First-principles data

formula, system, method, remark, result
amorphous Al2O3 with 7.2 OH per nm², "F atom (bonded to Xe, and to Al of the surface) of intact adsorbed XeF2, coverage 0.90 per nm²", PBEsol ΔSCF on r2SCAN+rVV10 geometries, "its lab check passed, but had no case like this; one small patch, and a learned potential made the glass; the surface is metastable, as it has a lower form; at best metastable, as a reacted form is lower; less sure, as electrons probably drifted into a level that the hole pulls down", fluorine 1s ionisation energy referred to the adsorbate-free surface's vacuum level after calibration against a single measured line 690.93 eV
"dried amorphous SiO2, with strained, exposed Si and 1.4 free OH per nm²", "F atom (bonded to Si of the surface) of reacted BF3 (split into BF2 (on O) and F (on Si)), coverage 0.69 per nm²", HSE06 ΔSCF on r2SCAN+rVV10 geometries, "its lab check passed, but had no case like this; one small patch, and a learned potential made the glass; the surface is metastable, as it has a lower form; other products may be lower", fluorine 1s ionisation energy referred to the adsorbate-free surface's vacuum level after calibration against a single measured line 692.70 eV
Ru(0001) slab with an ordered (2×2) overlayer of O adatoms in threefold hcp positions (¼ monolayer), "F atom (bonded to Ru of the surface; one of 2 alike) of reacted XeF2 (split into Xe (on Ru) and 2 × F (on Ru)), θ = 0.99 nm⁻²", RPBE ΔSCF on r2SCAN+rVV10 geometries, "its lab check passed, but had no case like this; other products may be lower", BE(F 1s) relative to the Fermi edge with single-line experimental calibration 682.11 eV
Mo(110)-(2×1) with 0.5 ML of O in threefold hollow sites, "F atom (bonded to 3 Mo of the surface) of adsorbed atomic F, θ = 0.89 nm⁻²", PBEsol ΔSCF on r2SCAN+rVV10 geometries, "its lab check passed, but had no case like this", BE(F 1s) relative to the Fermi edge with single-line experimental calibration 684.45 eV
bare Rh(111), "F atom (bonded to 2 Rh of the surface) of reacted NF3 (split into N (on Rh) and 3 × F (on Rh)), coverage 1.01 per nm²", PBEsol ΔSCF on r2SCAN+rVV10 geometries, "its lab check passed, but had no case like this; other products may be lower", BE(F 1s) relative to the Fermi edge with single-line experimental calibration 682.59 eV
"hydroxylated monoclinic HfO2(-111), with 2.3 terminal OH and 2.3 bridging OH per nm²", "F atom (bonded to W; F-W 1.84 Å; one of 2 alike) of intact adsorbed WF6, coverage 0.76 per nm²", r2SCAN ΔSCF on r2SCAN+rVV10 geometries, "its lab check passed, but had no case like this", fluorine 1s ionisation energy referred to the adsorbate-free surface's vacuum level after calibration against a single measured line 690.34 eV
chlorine-passivated Si(100)-2×1 surface with a single Cl on every dimer atom, "F atom (bonded to Si of the surface; F-surface Si 1.60 Å) of reacted F2 (split into 2 × F (on Si)), θ = 0.85 nm⁻²", HSE06 ΔSCF on r2SCAN+rVV10 geometries, other products may be lower, fluorine 1s ionisation energy referred to the adsorbate-free surface's vacuum level after calibration against a single measured line 691.01 eV
clean Ir(111), "F atom (bonded to Ir of the surface; one of 3 alike) of reacted SF6 (split into F3S (on Ir) and 3 × F (on Ir)), θ = 0.98 nm⁻²", RPBE ΔSCF on r2SCAN+rVV10 geometries, "its lab check passed, but had no case like this; other products may be lower", BE(F 1s) relative to the Fermi edge with single-line experimental calibration 682.04 eV
bare W(110), "F atom (bonded to 2 W of the surface) of the adsorbed product of the step WF6 → WF5* + F*, coverage 0.88 per nm²", PBEsol ΔSCF on r2SCAN+rVV10 geometries, "its lab check passed, but had no case like this; the product may have lower forms", BE(F 1s) relative to the Fermi edge with single-line experimental calibration 684.45 eV
clean (110)-oriented RuAl surface, "F atom (bonded to B, and to Al of the surface) of intact adsorbed BF3, θ = 1.00 nm⁻²", r2SCAN ΔSCF on r2SCAN+rVV10 geometries, "its lab check passed, but had no case like this", BE(F 1s) relative to the Fermi edge with single-line experimental calibration 685.88 eV
"fluorinated anatase TiO2(001), with 4.7 terminal F per nm²", surface F atom (bonded to Ti; level with the surface's top heavy atom; one of 6 alike), HSE06 ΔSCF on r2SCAN+rVV10 geometries, "its lab check passed, but had no case like this; the real surface's full reconstruction is left out", "F 1s binding energy (referenced to the vacuum level, calibrated to one measured line) 690.65 eV"
non-crystalline Si3N4 functionalized with NH2 at 4.3 groups/nm² and NH at 4.3 groups/nm², "F atom (bonded to Cl; accepting an H bond from N; one of 3 alike) of intact adsorbed ClF3, θ = 0.86 nm⁻²", r2SCAN ΔSCF on r2SCAN+rVV10 geometries, "its lab check passed, but had no case like this; one small patch, and a learned potential made the glass; the surface is metastable, as it has a lower form; at best metastable, as a reacted form is lower; less sure, as electrons probably drifted into a level that the hole pulls down", fluorine 1s ionisation energy referred to the adsorbate-free surface's vacuum level after calibration against a single measured line 688.22 eV